first transition state for Sn-O bond cleavage by F⁻ in the SnO2 cluster model Sn(OH)3-OSn(OH)3 in water, 6 further explicit waters, etchant at 1 mol/L, a path on which the metal first binds the new group; at this point: Sn-F forms by ωB97M-V/SMD//B3LYP-D4 => Sn-O Wiberg bond order (bond to the leaving group) 0.40, intrinsic atomic orbital charge on the central Sn 1.95 e, intrinsic atomic orbital charge on the leaving O -0.87 e, Sn-F Wiberg bond order (forming bond) 0.04
second saddle point along the reaction coordinate for Sn–O cleavage by HF2⁻ in water (SnO2 modeled as a SnF3-OSn(OH)3 cluster), 3 further explicit waters, etchant at 1 mol/L, a path on which the metal first binds the new group; at this point: Sn-F forms, Sn-O breaks and H transfer by ωB97M-V/SMD//B3LYP-D4 => Sn-O Wiberg bond order (bond to the leaving group) 0.45, intrinsic atomic orbital charge on the central Sn 2.10 e, intrinsic atomic orbital charge on the leaving O -0.84 e, Sn-F Wiberg bond order (forming bond) 0.17
intermediate species in Sn–O bond rupture via HF attack on Sn(OH)F2-OSn(OH)3 (a molecular model of SnO2) in aqueous medium, 3 further explicit waters, etchant at 1 mol/L, a path on which the metal first binds the new group; at this point: with the bond whole and a new group other than water on the metal by ωB97M-V/SMD//B3LYP-D4 => Sn-O Wiberg bond order (bond to the leaving group) 0.42, intrinsic atomic orbital charge on the central Sn 2.09 e, intrinsic atomic orbital charge on the leaving O -0.85 e
first transition state for aqueous cleavage of the Sn-O bond in Sn(OH)-OSnOH, a cluster model of SnO, by H2O2 with its O-O bond intact, 3 further explicit waters, etchant at 1 mol/L, a path on which the metal first binds the new group; at this point: Sn-O forms, Sn-O breaks and H transfer by ωB97M-V/SMD//B3LYP-D4 => Sn-O Wiberg bond order (bond to the leaving group) 0.45, intrinsic atomic orbital charge on the central Sn 1.09 e, intrinsic atomic orbital charge on the leaving O -0.86 e, Sn-O Wiberg bond order (forming bond) 0.26
intermediate in the aqueous cleavage of the Sn-O bond of Sn(CH3)(OH)2-OSn(OH)2CH3 (a cluster model of a tin-oxo resist) by HF, 3 further explicit waters, etchant at 1 mol/L, a path on which the metal first binds the new group; at this point: with the bond whole and a new group other than water on the metal by ωB97M-V/SMD//B3LYP-D4 => Sn-O Wiberg bond order (bond to the leaving group) 0.48, intrinsic atomic orbital charge on the central Sn 1.88 e, intrinsic atomic orbital charge on the leaving O -0.85 e, Sn-F Wiberg bond order (new bond) 0.44